First-principles data

As on Si's site next to a vacancy of Si in diamond cubic Si [Fd-3m] (charge 0, spin 1/2, about Cs symmetry, nucleus: Si with 4 Si at 2.34 to 2.38 Å, 5.91 Å from the atom with the most spin, mean of 2 alike) was studied in HSE06 hybrid DFT (remark: the isotropic part lacks core polarization), where its smallest-magnitude principal value of the ²⁹Si hyperfine tensor equals -13.9 MHz, its intermediate-magnitude principal value of the ²⁹Si hyperfine tensor equals -14.1 MHz and its silicon-29 hyperfine interaction along the principal axis of strongest coupling equals -23.6 MHz. A chlorine–vacancy defect pair (Cl_C–V_Si) in 4H-SiC [P6_3mc] (4H polytype, charge 0, spin 1/2, on the hexagonal site of C and the quasi-cubic site of Si, about C1 symmetry, nucleus: Si with 4 C at 1.84 to 1.90 Å, 1.84 Å from the atom with the most spin, the higher in isotropic coupling's size of 2 such) was studied in HSE06 hybrid DFT (remark: the isotropic part lacks core polarization), where its smallest-magnitude principal value of the ²⁹Si hyperfine tensor equals 28.8 MHz, its intermediate-magnitude principal value of the ²⁹Si hyperfine tensor equals 29.4 MHz and its silicon-29 hyperfine interaction along the principal axis of strongest coupling equals 30.7 MHz.